Simulation summary

Q: What does r²SCAN give for Pb<sub>6</sub>S<sub>5</sub>Se (C2/m)?
A: The mean atomic volume is 27 A^3/atom.

Q: What does HISS give for the (11-20) Ga<sub>5</sub>NP<sub>3</sub>As surface (R3m) (3.8 Å thick)?
A: The calculated smallest direct gap is 3.243 eV.

Task: estimate the HSE06 result for the (100) FeCoPt<sub>4</sub>Ni<sub>2</sub> surface (I4/mmm) (5.7 Å thick).
Answer: calculated bandgap energy 0.0 eV

Task: estimate the HISS result for the (10-11) CaMg<sub>2</sub>P<sub>2</sub>O<sub>8</sub> surface (P-3) (3.8 Å thick).
Answer: conduction band minimum below the vacuum level 1.9 eV